Computed values

## aluminum nitride, Pb replacing Al
HSE06 results
distance from the Pb atom to its nearest neighbour, N (charge +1): 2.10 Å
displacement of the Pb atom from the lattice site (charge +1): 0.01 Å
distance from the Pb atom to its nearest neighbour, N (charge 0): 2.20 Å
displacement of the Pb atom from the lattice site (charge 0): 0.05 Å
distance from the Pb atom to its nearest neighbour, N (charge -1): 2.26 Å
displacement of the Pb atom from the lattice site (charge -1): 0.15 Å

## wurtzite GaN [P63mc], Pb on Ga's site
DD-RSH-CAM results
remark: this charge state isn't settled
distance from the Pb atom to its nearest neighbour, N (charge +1): 2.11 Å
displacement of the Pb atom from the lattice site (charge +1): 0.01 Å
distance from the Pb atom to its nearest neighbour, N (charge -1): 2.24 Å
displacement of the Pb atom from the lattice site (charge -1): 0.17 Å

## β-silicon nitride [P6₃/m], Pb replacing Si
HSE06 results
distance from the Pb atom to its nearest neighbour, N (charge 0): 2.03 Å
displacement of the Pb atom from the lattice site (charge 0): 0.11 Å
distance from the Pb atom to its nearest neighbour, N (charge -2): 2.22 Å
displacement of the Pb atom from the lattice site (charge -2): 1.94 Å

## h-BN [P63/mmc], Pb on B's site
r²SCAN+rVV10 results
distance from the Pb atom to its nearest neighbour, N (charge +1): 2.02 Å
displacement of the Pb atom from the lattice site (charge +1): 1.21 Å
distance from the Pb atom to its nearest neighbour, N (charge 0): 2.16 Å
displacement of the Pb atom from the lattice site (charge 0): 1.20 Å
distance from the Pb atom to its nearest neighbour, N (charge -1): 2.15 Å
displacement of the Pb atom from the lattice site (charge -1): 1.07 Å